A sheet of GeBi2Se4 (R3m) (1 layer) was studied in LAK (remark: doubtful), where its electron affinity χ equals 5.46 eV.
A two-dimensional (2D) nanosheet of Sn2GeSe6 (P-31m, trigonal) (number of layers: 2) was studied in r2SCAN meta-GGA, where its electron affinity χ equals 5.50 eV.
Within DFT (PBE), the (11-20) surface of In2AlAs2Sb (P3m1) (6.5 Å film) is found to have an electron affinity χ of 4.57 eV.
ZnCdS2 (11-20) (R3m, rhombohedral) (6.0 Å thick) was studied in PBE+D3(BJ), where its electron affinity χ equals 3.74 eV.
Within MS2, RbBSe3 (010) (P21/c, monoclinic) (18.4 Å thick) is found to have an electron affinity χ of 1.86 eV.
The (11-20) surface of CdZnSe2 (R3m) (10.3 Å film) was studied in AM05, where its electron affinity χ equals 3.98 eV.
Within DFT (PBE), a two-dimensional (2D) nanosheet of Zr4N4Cl3I (remark: doubtful) is found to have an electron affinity χ of 4.75 eV.
The (11-20) surface of Zn5S3Se2 (R3m) (7.7 Å film) was studied in DFT (PBEsol), where its electron affinity χ equals 3.62 eV.
Bi2Sb2Se3Te3 (010) (Cm, monoclinic) (4.2 Å thick) was studied in DFT (PBE), where its electron affinity χ equals 3.47 eV.
Within DFT (PBE), β-gallium(III) selenide (010) (18.0 Å thick) is found to have an electron affinity χ of 4.23 eV.
The (11-20) surface of SnGeSSe (R3m) (6.0 Å film) was studied in HSE06@PBE, where its electron affinity χ equals 3.99 eV.
Within RPBE+D3, a two-dimensional (2D) nanosheet of Bi2Sb2S3Te3 is found to have an electron affinity χ of 4.58 eV.
InSc2YN4 (100) (I-4m2, tetragonal) (9.3 Å thick) was studied in DFT (PBE), where its electron affinity χ equals 2.70 eV.
Within HSE06@PBE, aluminum monoxycarbide (11-20) (P-6m2, hexagonal) (5.2 Å thick) is found to have an electron affinity χ of 2.70 eV.
vacancy-ordered double perovskite cesium tellurium iodide (111) (13.4 Å thick) was studied in PBE0@PBE, where its electron affinity χ equals 3.76 eV.
The (010) surface of Pb3Sn2S5 (C2/m) (11.7 Å film) was studied in DFT (PBEsol), where its electron affinity χ equals 3.32 eV.
A two-dimensional (2D) nanosheet of BiSbS3 (P21/m, monoclinic) (layer count 1) was studied in HSE06@PBE, where its electron affinity χ equals 4.92 eV.
A neutral Te-on-Se antisite (6-fold site) in a sheet of Sb4SSe2Te3 (20-atom cell) was studied in HSE06@PBE (remark: doubtful), where its electron affinity χ equals 3.85 eV.
A two-dimensional (2D) nanosheet of Ge2Sb2Se5 (P-3m1, trigonal) (number of layers: 2) was studied in HSE06@PBE, where its electron affinity χ equals 4.56 eV.
The (010) surface of MgLa2TiO6 (P21/c) (5.6 Å film) was studied in DFT (PBE), where its electron affinity χ equals 1.89 eV.
Within DFT (PBEsol), aluminium sulfide (0001) (R-3c, rhombohedral) (8.2 Å thick) is found to have an electron affinity χ of 4.66 eV.
Within HSE06@PBE, Ga5P4As (010) (Cm, monoclinic) (7.8 Å thick) is found to have an electron affinity χ of 3.86 eV.
Within SCAN, AlGaSc2N4 (110) (P4/mmm, tetragonal) (6.5 Å thick) is found to have an electron affinity χ of 3.34 eV.
Within r2SCAN meta-GGA, a thin (100)-oriented layer of BiMgK (ca. 7 Å thick, in the ordered crystal's own setting) is found to have an electron affinity χ of 3.01 eV.